r2SCAN gives a (111)-oriented surface of fcc Al (7.0 Å film) (remark: doubtful) an electronic density of states near the Fermi level (within about 0.2 eV) of 0.307 states/eV per atom.
PET-OMat-S (machine-learned potential) gives tetragonal GeO<sub>8</sub>SiZr<sub>2</sub> [I-4, #82] a mixing enthalpy with respect to I41/a ZrGeO<sub>4</sub> and I41/a ZrSiO<sub>4</sub> of 4.909 meV atom⁻¹.